Computed values

Compound & Space group & System & Theory & Volume per atom [Å^3/atom] \\
\hline
zinc-blende BeTe & - & uniaxial strain ∥ [001]: -1% & GFN1-xTB (tight binding) & 21.3 \\
LaCuN (lanthanum copper nitride) & P4/nmm, #129 & - & DFT (r2SCAN) & 17.0 \\
Li₄RaSb₂ (lithium radium antimonide) & R3̄m, #166 & (0001) biaxial strain, ε = +0.5% & DFT (r2SCAN) & 26.0 \\
Cd₂Ge₂AsP₃ & C2, #5 & uniaxial strain ∥ [100]: -2% & vdW-DF-cx & 23.2 \\